elementary step CH2CCH(CH2)O* + O* → CH2CH(O)CCH* + OH* on Rh(100) / r2SCAN+rVV10//rev-vdW-DF2 (remark: not checked against measurements) / reaction energy at infinite separation of the adsorbed species: -0.39 eV
the reaction Al(CH3CH(CH2)CH3)2(Cp)* → Al(CH3CH(CH2)CH3)(Cp)* + CH3CH(CH2)CH3* on Al/Ru-terminated RuAl(110) / r2SCAN+rVV10//rev-vdW-DF2 (remark: this method puts whole depositions too far uphill; an adsorbate's ring lies on the surface, and has nearly left its metal; the slab's lower magnetic state isn't used) / reaction energy at infinite separation of the adsorbed species: -0.19 eV
CO2* → CO* + O* on Ir(100) / rev-vdW-DF2 (remark: not checked against measurements) / reaction energy at infinite separation of the adsorbed species: -0.86 eV
α-cristobalite SiO2(101) with 4.9 single silanols per nm², reaction O-AlEt2* + H2O2 → O-AlEt(OOH)* + C2H6 (co-reactant's ligand exchange; following O-H* + AlEt3 → O-AlEt2* + C2H6; the grafted Al is bonded to one O and one OH of the surface), 1.63 nm² cell / HSE06-D3(BJ)//r2SCAN+rVV10 with a ωB97M-V cluster correction (remark: not checked against measurements) / ΔE from infinitely separated reactants to infinitely separated products: -1.36 eV / relative energy of the adsorbed product state before desorption (separated reactants = 0): -1.29 eV